DFT results

Formula; Space group; Method; Remark; Result
PtPdHf; I4mm, tetragonal; r2SCAN; -; "mean Bader charge (Hf) 1.87 e; mean Bader charge (Pd) -0.70 e; mean Bader charge (Pt) -1.17 e"
CuAg2LiCl4; Pmn21, orthorhombic; r2SCAN shifted to the HSE06 gap; -; "refractive index at 589 nm (along a) 1.83; refractive index at 589 nm (along b) 1.87; refractive index at 589 nm (along c) 1.87"
ZnPr2GeO6; R-3, rhombohedral; r2SCAN; -; "hole mass (in the ab plane) 1.8 m_e; hole mass (along c) 1.2 m_e"
GaCoTeO6; C2/c, monoclinic; HSE06; -; "calculated least direct gap 2.33 eV; calculated band gap with spin-orbit coupling 2.32 eV"
HfCuBi; Pmma; r2SCAN+rVV10; -; "quadrupole coupling size (Cu) 27.9 MHz; highest NQR line (Cu) 16.1 MHz; field gradient Vzz (Bi) 44.1 ×10²¹ V/m²; field gradient's asymmetry (Bi) 0.78; quadrupole coupling size (Bi) 450 MHz; highest NQR line (Bi) 71.2 MHz"
Mo4W2TaTi2; C2/m, monoclinic; r2SCAN; -; "reflectance (450 nm) 56 %; reflectance (550 nm) 57 %; reflectance (633 nm) 59 %; reflectance (650 nm) 59 %"
C12H9NO4; P-1; r2SCAN+rVV10 shifted to the HSE06 gap; -; "refractive index at 589 nm (at 23° from b) 1.56; refractive index at 589 nm (at 42° from a) 1.94; refractive index at 589 nm (at 27° from c) 2.00"
Fe5B2P; I4/mcm; r2SCAN; -; "log moment slope with log volume 0.96; hydrostatic bulk modulus 205 GPa"
CsSbO5H4; P-1, triclinic; r2SCAN + spin-orbit coupling; -; r2SCAN gap with the coupling 4.26 eV
LaY3Se4; Pm-3m; r2SCAN+rVV10; -; "shear modulus 35.2 GPa; Young's modulus 92.6 GPa; Poisson ratio 0.32; density 6.03 g/cm³; hydrostatic bulk modulus 83.6 GPa; universal anisotropy index 4.9"
Ga4Ti8C3N; P-3m1, trigonal; r2SCAN; -; "electrons per atom (filled shells, C 2p) 3.3; band centre from the Fermi level (filled shells, C 2p) -3.45 eV; electrons per atom (filled shells, N 2p) 4.1; band centre from the Fermi level (filled shells, N 2p) -5.66 eV"
NiErB4; I4/mmm, tetragonal; r2SCAN; -; formation energy -0.64 eV per atom
VFeTe3; P21/m, monoclinic; r2SCAN+rVV10; -; calculated band gap with spin-orbit coupling 0.00 eV
Mg4Ag3; I4/mmm; r2SCAN; -; "shear modulus 30.9 GPa; Young's modulus 79.8 GPa; Poisson ratio 0.29; density 5.36 g/cm³; hydrostatic bulk modulus 62.8 GPa; universal anisotropy index 3.0"
GaPtZr6; Pm-3, cubic; r2SCAN; -; net magnetic moment 0.06 μB per atom
SnInTi4C2; P-6m2, hexagonal; r2SCAN; metallic, and in good metals electrons carry most of the heat; "electronic thermal conductivity by Wiedemann Franz at 300 K 42 W/(m K); bulk over shear modulus 1.36; longitudinal sound speed 6.70 km/s; transverse sound speed 4.08 km/s; mean sound speed 4.51 km/s; Debye temperature 545 K; minimum lattice thermal conductivity 1.4 W/(m K)"
GaZn2Rh4Hf; P4/mmm, tetragonal; r2SCAN; -; "plasma frequency 3.88 eV; rms Fermi velocity 6.26 ×10⁵ m/s; resistivity times mean free path 23.7 ×10⁻¹⁶ Ω m²; lowest plasma frequency 3.82 eV; highest plasma frequency 4.00 eV; resistivity times mean free path along best axis 22.4 ×10⁻¹⁶ Ω m²"
Ba3Te2S; P-3m1, trigonal; r2SCAN+rVV10; -; "hole mass (in the ab plane) 0.67 m_e; hole mass (along c) 1.2 m_e"
ZnPdScY; F-43m, cubic; r2SCAN; -; "reflectance (450 nm) 24 %; reflectance (550 nm) 42 %; reflectance (633 nm) 55 %; reflectance (650 nm) 56 %"
AgCaSr; Cmcm, orthorhombic; r2SCAN; -; bulk modulus 24 GPa
RhNi3La4; Pmm2, orthorhombic; r2SCAN; -; "shear modulus 13.8 GPa; Young's modulus 38.4 GPa; Poisson ratio 0.39; density 7.54 g/cm³; hydrostatic bulk modulus 59.1 GPa; universal anisotropy index 2.7"
GaMnIO6; P-31c, trigonal; r2SCAN; -; "hole mass (in the ab plane) 15 m_e; hole mass (along c) 48 m_e"
MnTl2RbI6; P1, triclinic; r2SCAN; -; magnon bandwidth 21 meV
Zr6Al2P; P-62m; r2SCAN; -; bulk modulus 119 GPa
Y3PTe2; C2/m, monoclinic; r2SCAN+rVV10; -; "electrons per atom (filled shells, Y 4d) 2.1; electrons per atom (filled shells, P 3p) 3.9; band centre from the Fermi level (filled shells, P 3p) -3.50 eV; electrons per atom (filled shells, Te 5s) 1.6; band centre from the Fermi level (filled shells, Te 5s) -12.54 eV; electrons per atom (filled shells, Te 5p) 4.6"
BaSeS3; P21/m; r2SCAN+rVV10; -; "nearest neighbours (Se–S) 2.19 Å; nearest neighbours (Ba–S) 3.26 Å"
AuRh2Se4; Fd-3m; r2SCAN; -; bulk modulus 103 GPa
Zn2PdMg2; C2/c, monoclinic; r2SCAN; -; "quadrupole coupling size (Pd) 52.3 MHz; highest NQR line (Pd) 14.3 MHz; field gradient Vzz (Zn) 5.70 ×10²¹ V/m²; field gradient's asymmetry (Zn) 0.38; quadrupole coupling size (Zn) 16.8 MHz; highest NQR line (Zn) 4.91 MHz"
Ba2CuZnFe2F14; C2/c; r2SCAN+U; -; formation energy -3.00 eV per atom
TiTa4Ir5; P4/mmm; r2SCAN; -; "nearest neighbours (Ti–Ir) 2.65 Å; nearest neighbours (Ta–Ir) 2.79 Å"
Ir5RhB4; C2/m, monoclinic; r2SCAN; -; "elastic constant (C11) 470 GPa; elastic constant (C12) 214 GPa; elastic constant (C13) 246 GPa; elastic constant (C22) 484 GPa; elastic constant (C23) 197 GPa; elastic constant (C33) 470 GPa"
In3Te2Se2; C2/m, monoclinic; r2SCAN+rVV10; -; calculated band gap with spin-orbit coupling 0.00 eV